r2SCAN ΔSCF on r2SCAN+rVV10 geometries run on (0001) surface of ruthenium with every fcc hollow occupied by one hydrogen atom, C atom (in C16H41HfN4, which has no bond to the surface; bonded to 2 H, N and C; C-N 1.50 Å, C-C 1.52 Å; one of 3 alike) of reacted Hf(NEt2)4 (turned into C16H41HfN4 (with H from the slab, with no bond to the surface)), adsorbate coverage of 0.63 per nm² (remark: its lab check passed, but had no case like this; other products may be lower; the hole is probably overscreened in this small cell) finished: C 1s binding energy (referenced to the Fermi level, calibrated to one measured line) = 286.95 eV
r2SCAN ΔSCF on r2SCAN+rVV10 geometries run on α-cristobalite SiO2(101) with 4.9 single silanols per nm², C atom (in a molecule with no bond to the surface; bonded to N and 3 C; one of 2 alike) of intact adsorbed W(NtBu)2(NMe2)2, coverage 0.61 per nm² (remark: its lab check passed, but had no case like this) finished: C 1s core-level binding energy (CLBE, from the surface's pre-adsorption vacuum level, aligned to one measured peak) = 291.28 eV
r2SCAN ΔSCF on r2SCAN+rVV10 geometries run on hydroxyl-terminated monoclinic HfO2 (-111) (terminal OH: 2.3 nm⁻², bridging OH: 2.3 nm⁻², H2O: 2.3 nm⁻²), C atom (in C4H12NSi; bonded to 2 H, N and C; C-N 1.50 Å, C-C 1.53 Å) of the adsorbed product of the step O-H* + SiH2(NEt2)2 → O-SiH2(NEt2)* + HNEt2, adsorbate coverage of 0.76 per nm² (remark: its lab check passed, but had no case like this; the product may have lower forms) finished: C 1s core-level binding energy (CLBE, from the surface's pre-adsorption vacuum level, aligned to one measured peak) = 290.22 eV